Computed values

AlB4N5 (R3m), at 15 GPa by r2SCAN => lowest zone-centre optic mode frequency (negative when imaginary) 179.9 1/cm, orientation-averaged phonon thermal conductivity at 300 K 253.8 W/(m K), lattice thermal conductivity perpendicular to the c axis at 300 K 332.0 W/(m K), κl,avg (300 K, no isotope scattering) 317.5 W/(m K)
Ta3As (Pm-3n), on the lattice of V3As by BEEF-vdW => lowest zone-centre optic mode frequency (negative when imaginary) 154.4 1/cm
fct CoPt, -1.2% uniaxial strain along [110] by BEEF-vdW => lowest zone-centre optic mode frequency (negative when imaginary) 143.7 1/cm
MgTaCu2 (Pmmm) by r2SCAN => lowest zone-centre optic mode frequency (negative when imaginary) 138.5 1/cm
Nb6CN2 (P312) by PBEsol => lowest zone-centre optic mode frequency (negative when imaginary) 161.9 1/cm, ρab (phonon-limited, 300 K) 23.47 μΩ-cm, c-axis ρe-ph at 300 K 19.56 μΩ-cm, total EPC strength λ 0.285, electronic mean free path at T = 300 K 8.040 nm
NaNbSe3 (R-3) by HSE06 => lowest zone-centre optic mode frequency (negative when imaginary) 35.56 1/cm
Zn2PbO4 (Fd-3m) by AM05 => lowest zone-centre optic mode frequency (negative when imaginary) 92.32 1/cm
ordered Cd0.4Hg0.4Zn0.2S (R3m), -1.5% biaxial strain in the (0001) plane by r2SCAN => lowest zone-centre optic mode frequency (negative when imaginary) 17.59 1/cm
FeCo2Ga (Fm-3m), +2.4% biaxial strain in the (001) plane by HSE06 => lowest zone-centre optic mode frequency (negative when imaginary) 182.6 1/cm
ordered Cs0.5K0.5NaTe (P4mm), +1.2% biaxial strain in the (110) plane by r2SCAN => lowest zone-centre optic mode frequency (negative when imaginary) 48.85 1/cm
BaAu3Ga2 (P6/mmm) by r2SCAN => lowest zone-centre optic mode frequency (negative when imaginary) 28.69 1/cm
ordered MoSi0.5Ge0.5 (Cmmm) by PBEsol => lowest zone-centre optic mode frequency (negative when imaginary) -148.5 1/cm